crystal & symmetry & method & result \\
\hline
BaZn$_{6}$Al$_{2}$ & P4/mmm & DFT-r2SCAN & quadrupole coupling size (Al) 0.492 MHz; highest NQR line (Al) 0.148 MHz \\
HfCoAs2 & P4/nmm & DFT-r2SCAN & quadrupole coupling size (Co) 5.70 MHz; highest NQR line (Co) 1.22 MHz \\
LaScZn$_{2}$ & P4/mmm & DFT-r2SCAN & quadrupole coupling size (Sc) 11.6 MHz; highest NQR line (Sc) 2.48 MHz; field gradient Vzz (Zn) -1.68 ×10²¹ V/m²; field gradient's asymmetry (Zn) 0.00; quadrupole coupling size (Zn) 4.95 MHz; highest NQR line (Zn) 1.49 MHz \\
BaPtO3 & P63mc & DFT-r2SCAN & quadrupole coupling size (O) 8.14 MHz; highest NQR line (O) 2.40 MHz \\